Computed values

## wurtzite gallium nitride (space group P6_3mc), complex formed by interstitial F and Li at the Ga position, N↑ − N↓ equivalent to 0 μB at q = -1 and 1 μB at q = -2
DD-r²SCAN results
remark: a lower electronic state was found; one vibration describes it poorly; from an extrapolated curve; such values missed their lab check
Huang–Rhys factor on the q = -2 potential energy surface, starting from the q = -1 structure: 110

## germanium (space group Fd-3m), ordered O-for-Ge substitution (1 per 16 Ge sites), neutral Imm2-Ge15O under uniaxial tensile stress along [111]
r2SCAN meta-GGA results
remark: the cell distorts with no load, and only one orientation of that was followed; on a k-mesh that may miss the band edges
calculated HOMO–LUMO gap under 0% tensile strain (zero if the dopant introduces carriers): 0.53 eV
calculated HOMO–LUMO gap under 1% tensile strain (zero if the dopant introduces carriers): 0.45 eV
calculated HOMO–LUMO gap under 2.5% tensile strain (zero if the dopant introduces carriers): 0.30 eV
calculated HOMO–LUMO gap under 5% tensile strain (zero if the dopant introduces carriers): 0.00 eV
calculated HOMO–LUMO gap under 7.5% tensile strain (zero if the dopant introduces carriers): 0.07 eV
calculated HOMO–LUMO gap under 10% tensile strain (zero if the dopant introduces carriers): 0.00 eV

## a-InGaZnO4 with OH (reconstructed), recoil ejection of OH from the surface, whole OH group kicked along the outward surface normal, 2 O–Zn bonds to the surface, group's O atom 0.61 Å below the topmost atom, 1.16 nm² cell, 0 K
r2SCAN meta-GGA results
remark: not checked against measurements; a learned potential made the glass
unrelaxed binding energy of OH (cost of removal as a neutral unit, all atoms fixed): 4.90 eV

## amorphous ternary oxide containing indium and zinc in a mole ratio of 1 to 5, In atom (bonded to 4 O; to 5 O without the defect; 2.40 Å from the defect) at an O vacancy holding one H (charge +1; as H on metal; the missing O was bonded to 1 In and 3 Zn; nearest metals Zn at 2.1 Å, Zn at 2.2 Å, Zn at 2.4 Å, In at 2.4 Å and Zn at 3.1 Å)
r2SCAN meta-GGA results
remark: not checked against measurements; a learned potential made the glass; without the cell's charged background, about 0.2 eV higher per unit of positive charge; with the core hole its sign may differ
In 1s XPS binding energy shift (initial-state approximation) referenced to the mean of all In sites in the defect-free film: 0.59 eV
initial-state In 1s core-level shift (CLS) from the same atom's binding energy in the pristine structure: 0.53 eV

## amorphous ternary oxide containing indium and gallium in a mole ratio of 1 to 5, O atom (bonded to 3 Ga; 3.98 Å from the defect) at interstitial H (charge -1; as a hydroxyl; nearest metals Ga at 2.2 Å, Ga at 2.3 Å, In at 2.7 Å, Ga at 3.3 Å and Ga at 3.6 Å)
LAK on r²SCAN geometries results
remark: such values missed their lab check; a learned potential made the glass; the structure isn't a minimum in HSE06; it may ionize in a larger cell; metals trap two of the electrons, and in HSE06 such forms are almost never as stable as charge +1
¹⁷O quadrupole coupling constant (C_Q): 4.83 MHz

## bixbyite In2O3 (space group Ia-3), Zr on In's site next to interstitial O, charge 0, spin 1/2, on the In site with 6 O at a mean 2.19 Å, about C1 symmetry, nucleus: O with 1 Zr at 2.01 Å, 1 O at 2.09 Å and 1 In at 2.10 Å, part of the defect and with the most spin
HSE06 hybrid DFT results
remark: this charge is never the stable one
local p-channel spin population (PAW-sphere projection): 0.491 electrons

## bare rhodium (111) substrate, band of the skeletal bend at CH bonded to two C and Rh (mixed with the antisymmetric Rh-C stretch of CH bonded to two C and Rh; Rh-C stretch of CH bonded to two C and Rh; the 3rd highest in wavenumber of 3 such; one mode per cell) at the reacting site before the step C5H5* + H* → CpH (earlier: CpH dissociates at a bond to H), 1.0 nm² surface cell
r²SCAN+rVV10 results
weight of the assigned motion in the band: 35 %

## one He atom on free-standing 1H-MoS2 monolayer doped with one O on an upper-face S site, saddle-point configuration for penetration
r²SCAN+rVV10 results
maximum guest harmonic frequency in the rigid-sheet approximation: 816 1/cm
harmonic frequency of the adsorbate's 2nd highest mode (frozen substrate): 784 1/cm
real wavenumber along the path with the sheet held still: 211 cm-1

## single P adatom on the Al(110) surface
RPBE results
remark: the same calculation in r2SCAN+rVV10 missed its lab check on barriers
hopping barrier along the easiest diffusion direction: 0.554 eV

## oxygen vacancy (V_O) close to the interface between amorphous La2O3 and amorphous SiO2, 2.4 Å into the amorphous La2O3 from interface 1, total charge 0, reaction: the O vacancy + H2 → 2 H on its cations
HSE06 hybrid DFT results
remark: one path at one site in one model; the start was held apart, and is no minimum; a lower spin state wasn't relaxed; not checked against measurements
energy of the reaction-path starting point relative to the neutral site and H2 at infinite separation: 0.26 eV

## interstitial O in amorphous Ga-Zn oxide (Ga:Zn = 5:1), at a site where it rests at charge 0 as a peroxide ion, with O bonded to Ga at 1.98 Å, Zn at 2.02 Å, and O bonded to Ga at 1.89 Å, Zn at 2.06 Å, Fermi level at the conduction band minimum, against ½O2
HISS results
remark: a learned potential made the glass; not checked against measurements, and a related check on crystals missed; a single hole may be bound too weakly; one site in one model
formation energy at charge -1: -0.76 eV

## bare hexagonal La2O3(0001), ordered monolayer of the alcohol C8H18O (R-OH → RO* + H*, R = octyl, H* on a surface anion)
optB88-vdW on rev-vdW-DF2 geometries results
remark: this kind of calculation missed its lab check; at one density or more, includes a rearrangement of the surface
packing density with the lowest energy per molecule among 2.99, 3.74 and 4.99: 3.74 molecules/nm²